Computed values

Calculations on ordered Cd0.5Hg0.5S (space group R3m, #160) ((0001) in-plane biaxial strain of -1.2%) with HSE06@PBE yield a calculated direct gap E_g,dir of 1.031 eV.